Simulation summary

1. monoclinic In₂AlP₃ (Cm): DFT-PBEsol mean distance from the P site to its first shell of neighbours 2.874 Å
2. monoclinic Al₃BN₂P₂ (Cm): DFT-r2SCAN mean distance from the P site to its first shell of neighbours 2.138 Å
3. monoclinic P₄O₂S₂TeSe (Cm): r²SCAN+D3(BJ) mean distance from the P site to its first shell of neighbours 1.914 Å